First-principles data

* Ti3SiN [Cmcm]: DFT-r2SCAN nearest neighbours (Ti–N) 2.08 Å, nearest neighbours (Ti–Si) 2.56 Å
* Nb4SiSb2 [I4/mcm]: DFT-r2SCAN nearest neighbours (Si–Si) 2.46 Å, nearest neighbours (Nb–Si) 2.62 Å, nearest neighbours (Nb–Sb) 2.85 Å
* Ir4MnCa2P3 [P-4m2]: DFT-r2SCAN nearest neighbours (Ir–P) 2.27 Å, nearest neighbours (Mn–Ir) 2.43 Å, nearest neighbours (Ca–Ir) 3.08 Å
* Co4Hf4Ge7 [I4/mmm]: DFT-r2SCAN nearest neighbours (Co–Ge) 2.41 Å, nearest neighbours (Ge–Ge) 2.46 Å, nearest neighbours (Hf–Ge) 2.71 Å